Simulation summary

Crystal, Method, Remark, Nearest-neighbour I_ads–Si_surf distance [Å], Nearest-neighbour I_ads–Zr_surf distance [Å], F–Si bond length in the adsorbate [Å], Longest Si-I bond length in the adsorbate [Å]
SiFI3 adsorbed on Si-terminated ZrSi2(021) (axes c < a < b), rev-vdW-DF2, "some starts fell apart, so it may be short-lived", 2.98, 3.04, 1.61, 2.65